Calculated properties

When Ag$_2$ZnSiSSe$_3$ [No. 8] (biaxial ε$_∥$ = -2.4%, (001) plane) is calculated with PBEsol (remark: doubtful), the hole mass (harmonic mean over directions) is 0.422 m_e.
When ordered Hf$_{0.5}$Zr$_{0.5}$O$_2$ [No. 6] is calculated with PBEsol (remark: doubtful), the hole mass (harmonic mean over directions) is 3.077 m_e.
When C$_{18}$H$_4$Br$_4$N$_4$S$_4$ [No. 2] (under 2 GPa) is calculated with HSE06+D3 (remark: doubtful), the hole mass (harmonic mean over directions) is 1.417 m_e.
We ran LDA on GeF4 [C2/c] (remark: doubtful) and found that its hole mass (harmonic mean over directions) is 6.006 m_e.
When ordered Mg$_{0.5}$Zn$_{0.5}$O [No. 122] (+1.5% biaxial strain in (001), no Poisson relaxation) is calculated with PBEsol, the hole mass (harmonic mean over directions) is 0.905 m_e, the energy relative to the unstrained cell is 4.109 meV/atom and the mean in-plane stress, positive in tension is 3.884 GPa.
When TiSeO$_5$ [No. 15] is calculated with PBEsol, the hole mass (harmonic mean over directions) is 1.595 m_e.
We ran LDA on CsRb3Pd2H8 [P-4] (at 4 GPa) (remark: doubtful) and found that its hole mass (harmonic mean over directions) is 7.332 m_e.
We ran PBEsol on Cd5BeS3Te3 [Cm] (-1.2% biaxial strain in the (001) plane) and found that its hole mass (harmonic mean over directions) is 0.259 m_e, its energy relative to the unstrained cell is 1.818 meV/atom and its mean in-plane stress, positive in tension is -0.843 GPa.
When LaFCl$_2$ [No. 160] is calculated with rev-vdW-DF2, the hole mass (harmonic mean over directions) is 1.091 m_e.
When CdAl4Sb4Te [R3m] is calculated with PBEsol, the hole mass (harmonic mean over directions) is 0.184 m_e.
When GaS [R-3m] (+1.2% uniaxial strain along [11-20]) is calculated with TASK, the hole mass (harmonic mean over directions) is 0.595 m_e.
When Ca3OTe2 [P-3m1] is calculated with PBEsol, the hole mass (harmonic mean over directions) is 0.329 m_e.